Simulation summary

Compound & Symmetry & Functional & Remark & Energy of mixing from Co2ZrSi2 and Pd2ZrSi2 in the I4/mmm structure [meV/atom] \\
\hline
orthorhombic CoPd3Si4Zr2 & C222 & AM05 & doubtful: it includes the strain energy of another functional's geometry & 28.63 \\